First-principles data

[HISS] Zn substituting for Hf near the a-HfO₂/a-InGa₃Zn₂O₈ interface, 7-coordinated site (all O) in amorphous HfO₂, 5.6 Å away from interface 2 (remark: one site in one model; includes a wider rearrangement of the stack; involves a charge at which the stack's own anions bond to each other; not converged with the cell's size; the same calculation in HSE06 missed its lab check): Fermi level above the amorphous InGa₃Zn₂O₈ VBM at which charge states +2 and 0 have equal formation energy = 1.35 eV, Fermi level above the amorphous InGa₃Zn₂O₈ VBM at which charge states 0 and -2 have equal formation energy = 1.88 eV
[r2SCAN] O interstitial near the amorphous Al₂O₃/amorphous InGa₃Zn₂O₈ interface, 0.8 Å inward from interface 1 in amorphous InGa₃Zn₂O₈, bonded to 1 O + 1 Zn at q = +1 and to 1 Al + 1 Ga + 1 Zn at q = -2 (remark: one site in one model; a metastable level in HSE06; the glass itself may hold the carrier; includes a wider rearrangement of the stack; the defect moves or rebonds away from this site; not converged with the cell's size; its depth differs with its charge; the same calculation in HSE06 missed its lab check): Fermi level above the amorphous InGa₃Zn₂O₈ VBM at which charge states -1 and -2 have equal formation energy = 0.64 eV